antifluorite potassium telluride, -1% (001) biaxial strain; r2SCAN; average electron effective mass: 0.32 m_e